Simulation summary

Compound & Space group & Case & Functional & Energy relative to the unstrained structure [meV atom⁻¹] & Uniaxial stress (tension positive) [GPa] \\
\hline
SnSiGe2 & Cm & +2% uniaxial strain along [100] & PET-OMat-S+D3(BJ) (machine-learned potential) & 3.125 & 2.010 \\